We ran SevenNet-l3i5 (machine-learned potential) on MgRhCuZn intermetallic (Pmmm, #47) and found that its bulk modulus is 119 GPa.
We ran PBEsol on Cd<sub>2</sub>Co<sub>2</sub>AuRhTa<sub>2</sub> (P-4m2, #115) (biaxially strained by +1% in the (110) plane) and found that its cell volume per atom is 15.4 Å³ per atom.
We ran r²SCAN on Ca<sub>2</sub>Ta<sub>3</sub>O<sub>8</sub> (calcium tantalum oxide) (C2/m, #12) and found that its ρ is 7.196 g/cc, its mean NN distance is 2.061 Å, its a is 11.75 Å, its unit-cell edge length b is 6.122 Å, its unit cell dimension c is 5.190 Å and its conventional-cell β is 111.8 deg.
When Ba<sub>2</sub>GaNbO<sub>6</sub> (barium gallium niobium oxide) (Fm-3m, #225) is calculated with MACE-MPA-0 (machine-learned potential), the lowest optical-branch frequency at the BZ center (negative for an imaginary mode) is 122.4 cm⁻¹.
When Mg4CdSnS6 (P2/m) is calculated with BLYP, the formation energy per atom is -1.12 eV/atom.
When Ru<sub>2</sub>Al<sub>3</sub> intermetallic (I4/mmm, #139) (uniaxially strained by +0.75% along [100]) is calculated with SevenNet-l3i5 (machine-learned potential), the cell volume per atom is 13.8 Å³ per atom.
When NbWSe<sub>5</sub> (niobium tungsten selenide) (P2<sub>1</sub>/m, #11) is calculated with GFN1-xTB (tight binding), the density of states N(E) averaged over approximately E<sub>F</sub> ± 0.4 eV is 0.445 states/eV per atom.
We ran MACE-MPA-0 (machine-learned potential) on rock salt cadmium selenide (remark: doubtful: it includes the strain energy of another functional's geometry) and found that its energy relative to the NiAs-type phase is -33.82 meV/atom.